Q: What does RPBE-D3//r2SCAN+rVV10 give for OsCp2 adsorbed on hydroxylated α-Al2O3(0001), with 15.3 bridging OH per nm² (coverage 0.73 per nm², intact) (remark: not checked against measurements)?
A: The Ead (negative values indicate attraction to the surface) is -0.90 eV.

Task: estimate the RPA@PBEsol//r2SCAN+rVV10 result for F(ads) on bare Mo(110), atomic adsorption (coverage 0.89 per nm²) (remark: not checked against measurements).
Answer: Ead (negative values indicate attraction to the surface) -4.41 eV

Q: What does HSE06-D3//r2SCAN+rVV10 give for iPrOH adsorbed on α-cristobalite SiO2(101) with 2.4 OSiMe3 and 2.4 OH per nm² (coverage 0.61 per nm², intact) (remark: not checked against measurements; one of several forms of this termination)?
A: The Ead (negative values indicate attraction to the surface) is -0.80 eV.

Task: estimate the RPBE-D3//r2SCAN+rVV10 result for BCl3 adsorbed on Si(111), with one CH3 on each top Si atom (coverage 0.87 per nm², intact) (remark: not checked against measurements).
Answer: Ead (negative values indicate attraction to the surface) -0.27 eV

Task: estimate the vdW-DF2 result for CoCp2 adsorbed on TiN(111), with a full layer of O in the places of the next N (coverage 1.08 per nm², intact) (remark: not checked against measurements; an idealized termination).
Answer: Ead (negative values indicate attraction to the surface) -1.42 eV

Task: estimate the r2SCAN+rVV10 in VASP result for O2 on an a-HfO2 slab with a surface density of 6.7 F per nm² (coverage 0.84 per nm², intact) (remark: not checked against measurements; one small patch, and a learned potential made the glass; the surface is metastable, as it has a lower form).
Answer: Ead (negative values indicate attraction to the surface) -0.30 eV

Task: estimate the optB88-vdW//rev-vdW-DF2 result for Si2H6 adsorbed on Ir(111) precovered with 3.1 acac per nm² (1.61 nm² cell, acac: acetylacetonate) (remark: the same calculation in rev-vdW-DF2 missed its lab check on clean surfaces; it may split as it lands; the layer has a lower arrangement that the search missed; the search may have missed a lower arrangement of the layer).
Answer: adsorption energy, with more negative values meaning stronger binding -0.44 eV

Task: estimate the ωB97M-V//r2SCAN+rVV10 result for BH3 on clean Ge(100)-p(2×2) with buckled dimers (coverage 0.78 per nm², intact) (remark: the same calculation in r2SCAN+rVV10 missed its lab check; counts from the monomer, though the vapour can be largely dimers).
Answer: Ead (negative values indicate attraction to the surface) -1.36 eV

Q: What does r2SCAN+rVV10 give for HBr on a fluorinated bixbyite Y2O3(111) slab with 3.1 F in bridging sites per nm² (coverage 0.52 per nm², intact) (remark: not checked against measurements; at best metastable, as a reacted form is lower in r2SCAN+rVV10)?
A: The Ead (negative values indicate attraction to the surface) is -0.46 eV.

Q: What does r2SCAN+rVV10 give for Si0.5Ge0.5(100)-(2×1) with H-capped dimers (one H per dimer atom) and adsorbed HCOOH (coverage 0.82 per nm², intact) (remark: not checked against measurements; one random arrangement of the alloy; at best metastable, as a reacted form is lower in r2SCAN+rVV10)?
A: The Ead (negative values indicate attraction to the surface) is -0.33 eV.